Simulation summary

Interstitial H in Mg2HfZrAs4 (I-4m2) was studied in r2SCAN meta-GGA, where its binding energy of a single interstitial H atom equals -1.13 eV, its change in cell volume induced by one extra hydrogen atom equals 2.6 Å^3 and its change in the cell's net magnetic moment due to a single hydrogen interstitial equals 0.00 μB.